Calculated properties

## Tl₂FePuO₈ (P-1)
DFT (r2SCAN) results
hole mass 19° off the ab-plane normal: 1.9 m₀
hole effective mass at 12° from the normal to the ac plane: 12 m₀
mh* (20° from a): 14 m₀

## Sr₂Cu₃As₄ (P-4m2)
DFT (r2SCAN) results
mean net atomic charge of Sr from Bader analysis: 1.42 e
mean net atomic charge of Cu from Bader analysis: 0.09 e
mean net atomic charge of As from Bader analysis: -0.78 e